First-principles data

Compound & Symmetry & Case & Functional & Remark & Result \\
\hline
an NbOI2-type monolayer of TaOCl2 & - & in a form with no polar shift, on the polar form's lattice & DFT (PBEsol) & not checked against measurements; it has no polar well & E$_{tot}$ − E$_{tot}$(polar) 0.0 meV per 8-atom cell \\
antiparallel-oriented AlSe-on-PtSe$_2$ heterobilayer (GaSe-type AlSe), AbC-BaaB & - & stacking listed bottom to top, anions in uppercase, layers strained to a common in-plane lattice constant & optB86b-vdW & not checked against measurements; sensitive to the choice of valence shells & energy relative to AbC AccA stacking -1.07 meV per unit cell; interlayer separation measured between the facing planes of atoms 3.122 Å \\
hexagonal La$_2$O$_3$ & P$\bar{3}$m1, no. 164 & substitutional Mn on the La site, charge +1, spin 3/2, about Cs symmetry, nucleus: La with 7 O at 2.37 to 2.70 Å, 3.91 Å from the atom with the most spin, mean of 2 alike & HSE06 hybrid DFT & this charge is never the stable one & atomic spin population (Voronoi partitioning) 0.002 electrons; integrated d spin density inside the atomic PAW sphere 0.002 electrons \\
clean AlN(10$\bar{1}$0) & - & reaction Ti(NMe2)4 → Ti(NMe2)3* + NMe2* (dissociative adsorption), surface cell area 0.93 nm² & transition-state theory on r²SCAN+rVV10 & this method missed its lab check on barriers; a lower path may exist; crowded by its periodic images & log10 k$_{ads}$→TS (k in s⁻¹) at 100 °C -1.5; log10 k$_{ads}$→TS (k in s⁻¹) at 200 °C 1.5; log10 k$_{ads}$→TS (k in s⁻¹) at 300 °C 3.4; log10 k$_{ads}$→TS (k in s⁻¹) at 400 °C 4.8 \\
NbCl$_5$ adsorbed on the N(CH$_3$)$_2$-precovered Si-terminated NbSi$_2$(10$\bar{1}$2) surface (3.3 N(CH$_3$)$_2$/nm²) & - & 1.53 nm² surface supercell & optB88-vdW//rev-vdW-DF2 & the same calculation in rev-vdW-DF2 missed its lab check on clean surfaces; the layer rearranges into a higher form than its reference, and a lower one may exist; the search may have missed a lower arrangement of the layer & E$_{ad}$ (negative = bound) -1.52 eV \\
bare (0001) surface of α-Al$_2$O$_3$ & - & Cl atom (in Cl5W; bonded to W; one of 3 alike) of reacted WCl6 (split into Cl5OW (with O from the slab, on Al) and Cl (on Al)), surface concentration Γ = 0.73 nm⁻² & r²SCAN on r²SCAN+rVV10 geometries & other products may be lower; less sure, as electrons probably drifted into a level that the hole pulls down & Bader charge on core-ionised Cl, counting the hole's positive charge 0.08 e; Bader electrons gained by the adsorbate upon core-hole creation (overestimates the charge transfer) 0.18 \\
polar orthorhombic (Pca21) ZrO2 with Nd on 6.25% of the cation sites and compensating vacancies on 1.56% of the O sites & - & clamped to the polar phase's (001) plane at +2% biaxial strain, in its own lowest orientation, one quasi-random Zr30Nd2O63 cell & DFT-LDA & not checked against measurements & minimum pseudocubic lattice parameter 4.973 Å; second-longest pseudocubic lattice parameter 5.140 Å; maximum pseudocubic lattice parameter 5.339 Å \\
cubic In$_2$O$_3$ & - & substitutional Zn on the In site next to substitutional Si on the In site, charge +1, spin 1/2, on the In site with 6 O at a mean 2.19 Å and the In site with 6 O at a mean 2.19 Å, about C1 symmetry, nucleus: In with 6 O at 2.14 to 2.41 Å, 2.19 Å from the atom with the most spin & DD-PBE0 on HSE06 geometries & a lower, rearranged state exists & ¹¹⁵In nuclear quadrupole coupling constant 207 MHz; atomic spin population (Voronoi partitioning) -0.002 electrons \\
bilayer of GaSe-type Ga2SSe (Se-Ga-Ga-S from the bottom) on GaS in AbbA BccB stacking & - & stacking listed bottom to top, anions in uppercase, layers strained to a common in-plane lattice constant & rev-vdW-DF2 with spin-orbit coupling & not checked against measurements & VB edge position at Γ relative to E$_{vac}$ on the upper side -6.171 eV; layer-projected weight of the valence band maximum (VBM) on layer 1 from the bottom 0.00 %; layer-projected weight of the valence band maximum (VBM) on layer 2 from the bottom 100 %; E$_C$(Γ) − E$_{vac}$,top -4.471 eV; fraction of the CBM probability density in layer 1 from the bottom 84 %; fraction of the CBM probability density in layer 2 from the bottom 16 % \\
SiH$_3$CH$_3$* → CH$_3$* + SiH$_3$* on silicon-terminated tetragonal WSi$_2$(112) with 18.5 preadsorbed W/nm² & - & 1.24 nm² surface supercell & harmonic transition-state theory on r²SCAN+rVV10//rev-vdW-DF2 & the same calculation in rev-vdW-DF2 missed its lab check on clean surfaces' barriers; an adsorbed state may be short-lived; it may split as it lands; the layer is metastable; only an estimate, as no saddle converged; further bonds break past the saddle & log10 of the forward rate constant in s⁻¹ at 200 °C 12.7; log10 of the forward rate constant in s⁻¹ at 300 °C 12.6; log10 of the forward rate constant in s⁻¹ at 400 °C 12.5 \\
Br-covered Pd(111) (3.8 Br atoms per nm² on the terrace) & - & etch step *PdBr + *Br → PdBr2(g) (the Pd is an adatom, and takes Br from the terrace), surface unit cell of 1.05 nm² & rev-vdW-DF2//r²SCAN+rVV10 & not checked against measurements; its electronic state is in doubt; the saddle may be that of another motion & activation energy barrier 0.03 eV; reverse barrier from the adsorbed products 0.37 eV \\
amorphous InGaZnO4 of low density (5.24 g/cm³) & - & O atom (bonded to 2 Ga and 1 Zn; 3.85 Å from the defect) at interstitial H (charge +1; as a hydroxyl; nearest metals Ga at 2.4 Å, In at 2.6 Å, Zn at 2.7 Å, Ga at 2.9 Å and Zn at 3.4 Å) & HSE06 on r²SCAN geometries & such values missed their lab check; a learned potential made the glass & electric quadrupole coupling constant C_Q of the O-17 nucleus 5.67 MHz \\
GaN & P6$_3$mc, no. 186 & Ga primary knock-on atom (PKA), wurtzite, PKA bonded to 4 N, 192-atom supercell at 0 K, recoil along [0.78 0.11 -0.89 -1], 52° from the nearest bond direction, impact parameter 1.1 Å to the Ga atom 4.4 Å ahead, single trajectory at 29.7 eV recoil energy & r²SCAN molecular dynamics & - & E$_{kin}$ of the PKA at 58.24 fs 0.95 eV; E$_{kin}$ of the PKA at 86.42 fs 0.35 eV; E$_{kin}$ of the PKA at 131.15 fs 0.21 eV; E$_{kin}$ of the PKA at 193.09 fs 0.15 eV; E$_{kin}$ of the PKA at 288.91 fs 0.10 eV; E$_{kin}$ of the PKA at 436.28 fs 0.07 eV \\
β-Si3N4(0001) with 6.0 NH2 and 6.0 NH per nm² & - & etch step (*N)2(*NH)SiF + HF(g) + H2O(g) → (*N)2SiF2···*NH2 + H2O(g) (HF adding across the Si-N back bond (to *NH), with H2O as the proton's relay; biaxially strained by -4%), 1.38 nm² cell & HSE06-D3(BJ)//r²SCAN+rVV10 & other bonds change too & calculated gap between the highest occupied and lowest unoccupied levels of the thin slab, surface states included, after the step and loss of any gaseous product 4.24 eV; top of the slab's occupied states relative to vacuum at the end of the step, with any evolved gas removed -4.99 eV; lowest unoccupied energy level of the slab relative to vacuum after the reaction step and removal of any gaseous product -0.75 eV \\
pristine Mo(110) & - & C atom (bonded to 3 H and N; one of 6 alike) of intact adsorbed ZrCp(NMe2)3, surface concentration Γ = 0.89 nm⁻² & RPBE ΔSCF on r²SCAN+rVV10 geometries & not checked against measurements & C 1s XPS chemical shift vs. C bonded to 3 H and N in gas-phase CpZr[N(CH3)2]3 (adsorbate-free surface work function added) -0.71 eV \\
TaC & Fm$\bar{3}$m, no. 225 & freestanding 0.64 nm (111) film, 5 atomic layers, Ta-terminated on both sides, T = 300 K, transport along [10$\bar{1}$] & PBEsol on rescaled r²SCAN geometries & not checked against measurements & ballistic conductance per unit width 7.85 G₀/nm; specific ballistic conductance G$_b$/A 0.949 ×10¹⁵ S/m²; Sharvin conductance per unit area relative to the bulk value 0.876; (σ/τ)/(σ/τ)_bulk at equal constant τ 0.392 \\
beta-Ga$_2$O$_3$ & - & H interstitial next to substitutional Li on the Ga site, charge 0, spin 1/2, on the Ga site with 4 O at a mean 1.84 Å, about C1 symmetry, nucleus: Li with 4 O at 1.79 to 2.01 Å, part of the defect, 1.9 Å from the atom with the most spin & PBEsol on HSE06 geometries & - & ⁷Li isotropic hyperfine coupling constant -2.52 MHz; dipolar HFCC A$_{dip}$ of ⁷Li (A∥ = A$_{iso}$ + 2A_dip) 2.07 MHz; atomic spin population (Voronoi partitioning) -0.002 electrons \\
reaction CH3C(CH2)CH2* → tmm* + H* on Al/Ru-terminated RuAl(110) & - & tmm: trimethylenemethane & harmonic transition-state theory on RPBE//rev-vdW-DF2 & a stray imaginary mode, so a lower structure may lie near & log10 of the forward rate constant in s⁻¹ at 200 °C 7.0; log10 of the forward rate constant in s⁻¹ at 300 °C 8.1; log10 of the forward rate constant in s⁻¹ at 400 °C 8.9; log10 of the backward rate constant in site⁻¹ s⁻¹ at 300 °C and unit coverages 7.7 \\
amorphous multicomponent oxide with In, Ga and Zn cations in a mole ratio of 1:3:6 & - & Zn atom (neighbours O at 1.93, 1.95, 2.02, 2.25 and 2.32 Å; nearest metal Ga at 2.99 Å; 5.19 Å from the defect) at an O vacancy holding one H (charge 0; as H on metal; the missing O was bonded to 2 Ga and 2 Zn; nearest metals Ga at 1.8 Å, Ga at 2.1 Å, Zn at 2.5 Å, Zn at 2.9 Å and Zn at 2.9 Å) & LAK on r²SCAN geometries & a learned potential made the glass; this form is never the stable one in HSE06 & N$_s$↑ − N$_s$↓ in the atom's PAW sphere 0.003 electrons; p contribution to the atom's net spin in its projector augmented-wave (PAW) sphere 0.002 electrons; d contribution to the atomic spin moment inside the PAW sphere 0.002 electrons \\
Ga-Zn-O in the amorphous phase (Ga:Zn at. ratio 1:5) & - & O atom (of a hydroxyl; neighbours Zn at 1.97 Å (which has 4 O), Zn at 1.98 Å (4 O), Zn at 2.46 Å (5 O); H at 0.971 Å; 0.97 Å from the defect) at interstitial H (charge +1; as a hydroxyl; nearest metals Zn at 2.3 Å, Zn at 2.3 Å, Zn at 2.5 Å, Zn at 2.6 Å and Zn at 2.6 Å), broadening of 1 eV, energy axis shifted so the ZnO peak matches experiment & r²SCAN with a full core hole & not checked against measurements; a learned potential made the glass & O K-edge absorption intensity at the top of peak 1 of 2 (as a cross section) 1.39 Mb; O K-edge XAS intensity at the top of peak 2 of 2 (as a cross section) 0.44 Mb \\
gas-phase dissociative ionization e⁻ + NiCl2(tmeda) → NiCl2 + tmeda⁺ + 2 e⁻ & - & tmeda: tetramethylethylenediamine & ωB97M-V//ωB97X-D3(BJ) & not checked against measurements & thermodynamic energy threshold E$_{thr}$ at 0 K 9.58 eV \\
Ga-Zn-O in the amorphous phase (Ga:Zn at. ratio 5:1) & - & O atom (bonded to 2 Ga at 1.80 to 1.82 Å), undefected host, quenched structure no. 8 & LAK on r²SCAN geometries & such values missed their lab check; a learned potential made the glass & electric quadrupole coupling constant C_Q of the O-17 nucleus 5.00 MHz \\
Ge–O bond hydrolysis of Ge(OH)$_3$-OH in water & - & neat H₂O, associative path, 3 added explicit H₂O & LC-ωPBE-D3(BJ)/SMD//B3LYP-D4 & this method missed its lab check & relative Gibbs energy of the pre-reactive complex (25 °C, separated reactants as zero) 16.8 kJ/mol; Gibbs free energy of the first transition state (Ge-O bond formation) relative to the separated reactants at 25 °C 38.8 kJ/mol; G(first intermediate, adduct) − G(separated reactants) at 25 °C 37.0 kJ/mol; second-intermediate free energy referenced to the free reactants (adduct, 25 °C) 63.9 kJ/mol; Gibbs free energy change for forming the third intermediate (adduct) from the isolated reactants at 25 °C 37.5 kJ/mol; product-complex free energy at 25 °C, referenced to the free reactants 15.4 kJ/mol \\
CoAl & Pm-3m & randomly placed interstitial C atoms, 2.8 per 100 lattice sites, begun with parallel moments, atoms at rest, averaged over directions & PBEsol + Kubo-Greenwood & not checked against measurements & ρ$_0$↑ (↑ = spin parallel to the starting moments) 170 μΩ·cm; spin-resolved residual resistivity for spin opposite to the starting magnetization 170 μΩ·cm \\
4H-SiC & P63mc & O on C's site next to a vacancy of C, on the hexagonal site of C and the quasi-cubic site of C, net spin 1 μB at charge +1 and 0 μB at charge 0 & HSE06 hybrid DFT & - & (+1/0) level relative to the valence band maximum 1.69 eV; (+1/0) level's depth below the conduction band minimum 1.45 eV \\
In-Zn-O in the amorphous phase (In:Zn at. ratio 5:1) & - & O atom (neighbours Zn at 2.00 Å (which has 4 O), In at 2.11 Å (5 O), In at 2.19 Å (6 O), In at 2.41 Å (5 O); 3.24 Å from the defect) at an O vacancy (charge 0; the missing O was bonded to 3 In; nearest metals In at 1.7 Å, In at 1.8 Å, In at 2.1 Å, In at 3.5 Å and In at 3.8 Å), broadening of 1 eV, energy axis shifted so the ZnO peak matches experiment & LAK with a full core hole on r²SCAN geometries & not checked against measurements; a learned potential made the glass; it may ionize in a larger cell & O K-edge absorption intensity at the top of peak 1 of 4 (as a cross section) 0.94 Mb; O K-edge XAS intensity at the top of peak 2 of 4 (as a cross section) 0.68 Mb; O K-edge XANES peak cross-section (peak 3 of 4) 0.61 Mb; cross section at the 4th of 4 maxima in the O K-edge XANES 0.38 Mb \\
neutral Ge–O bond hydrolysis in GeH(SiH$_3$)$_2$–OH (SiGe cluster model) in water & - & neat H₂O, associative path, 3 added explicit H₂O & LC-ωPBE-D3(BJ)/SMD//B3LYP-D4 & this method missed its lab check & relative Gibbs energy of the pre-reactive complex (25 °C, separated reactants as zero) 14.0 kJ/mol; free energy of the adduct intermediate relative to the isolated reactants at 25 °C 103.2 kJ/mol; product-complex free energy at 25 °C, referenced to the free reactants 16.7 kJ/mol \\
Si$_{22}$C$_{22}$O$_{33}$H$_{66}$ supercell representing low-k OSG (SiCOH) with one terminal methyl per Si & - & reaction Si-CH3 + CH3OH → Si-OCH3 + CH4 of one molecule with one Si-CH3 bond, averaged over 3 representative bonds & rev-vdW-DF2 on r²SCAN+rVV10 geometries & the same calculation in r2SCAN+rVV10 missed its lab check on reaction energies; the glass is a bond-switching model & energy of reaction (referenced to the free gas and pristine glass, with the byproduct desorbed to the gas phase, negative when favorable) -1.16 eV \\
a 4-layer stack of GaSe in AbbA BaaB AccA CaaC stacking & - & sites lettered from the bottom, anions in capitals & r²SCAN+rVV10 & not checked against measurements & mean electrostatic potential at the atomic positions in layer 2 referenced to that in layer 1 (bottom layer counted first) 8.3 mV; areal density of electrons transferred upward from layer 1 to layer 2 -0.07 ×10¹² cm⁻²; mean electrostatic potential at the atomic positions in layer 3 referenced to that in layer 2 (bottom layer counted first) -18.7 mV; areal density of electrons transferred upward from layer 2 to layer 3 0.65 ×10¹² cm⁻²; mean electrostatic potential at the atomic positions in layer 4 referenced to that in layer 3 (bottom layer counted first) -7.4 mV; areal density of electrons transferred upward from layer 3 to layer 4 0.04 ×10¹² cm⁻² \\
ZnTe & F$\bar{4}$3m, no. 216 & substitutional C on the Te site, in the q = -2 charge state & r²SCAN + T-matrix & not checked against measurements; the defect's scattering is probably a little low; a charged defect's resonance can depend on the cell's size & lowest resonant phonon-scattering frequency, sharp or broad, from the scattering phase shifts 2.4 THz \\
hydroxylated wurtzite ZnO(0001) with a bridging OH density of 5.6 × 10¹⁴ cm⁻² & - & O atom (in C5H13InNO; bonded to H and In, and to Zn of the surface; accepting an H bond from O) of the adsorbed product of the step O-InMe(dmp)* + H2O → O-In(OH)(dmp)* + CH4 (earlier: InMe2(dmp) binds at O-H and loses Me as CH4; dmp = 3-dimethylaminopropyl), surface concentration Γ = 0.92 nm⁻² & PBEsol ΔSCF on r²SCAN+rVV10 geometries & not checked against measurements; the slab has an unscreened polarization field; the product may have lower forms & ΔBE(O 1s) vs. gas-phase H$_2$O (reference O bonded to 2 H) -5.76 eV \\
reaction Pt(CH3)3(Cp)* → Pt(CH3)2(Cp)* + CH3* on Pt(111) & - & - & harmonic transition-state theory on RPBE//rev-vdW-DF2 & - & log10 of the reactive sticking coefficient at 300 °C -18.1 \\